Sn2Au2Ag3Pd [Pm, monoclinic] by GGA-PBE → shortest distance from Ag to its first shell of neighbours 2.905 Å, longest distance from Ag to its first shell of neighbours 3.075 Å